Computed values

Task: estimate the GGA-PBEsol result for substitutional iron on the tin site in ζ′-Au5Sn (1 of 4 replaced) (remark: doubtful).
Answer: substitutional energy 1.20 eV